{"compound": "tetragonal Mg2PtH", "space_group": "I4/mcm", "method": "PBE", "density [g/cm³]": 6.98, "energy above competing phases [meV/atom]": 45, "cohesive energy [eV/atom]": 3.20, "states at Fermi level [per eV per atom]": 0.24}
{"compound": "rhombohedral Ca2SnTe2I2", "space_group": "R-3m", "method": "PBE", "density [g/cm³]": 4.30, "energy above competing phases [meV/atom]": 24, "cohesive energy [eV/atom]": 3.30}